| Crystal | Symmetry | System | Functional | Result |
|---|---|---|---|---|
| Sr3SnTi2O9 | P-3m1 | - | MACE-MPA-0 (machine-learned potential) | formation energy -2.98 eV/atom |
| KInBrI | R3m | under 1.5 GPa | PBEsol | volume 35.7 Å³/atom |
| Ba2SnPbO6 | P4/mmm | - | r2SCAN | density 7.713 g/cm³; mean distance to the nearest neighbour 2.255 Å; lattice constant a 4.214 Å; lattice constant c 8.444 Å; mean distance from the Pb site to its 4 nearest neighbours 2.107 Å |
| Mg2ZnO3 | P3m1 | under biaxial strain of -2.4% in the (0001) plane, other dimensions fixed | PBEsol | electron effective mass 0.30 m_e |
| AgCu3O2 | Cmce | +1% (001) biaxial strain | PBE | electron effective mass 1.59 m_e |
| LuTaO4 | Pc | - | MACE-MPA-0 (machine-learned potential) | energy relative to the P2/c structure 22.26 meV/atom |
| AlB2P3 | P3m1 | under uniaxial strain of -0.5% in the [0001] direction | PET-OMAD-S (machine-learned potential) | energy relative to the unstrained cell 0.270 meV/atom; uniaxial stress, positive in tension -1.288 GPa |
| InAlO3 | R3m | -3% (11-20) biaxial strain | r2SCAN+rVV10 | volume 10.5 Å³/atom |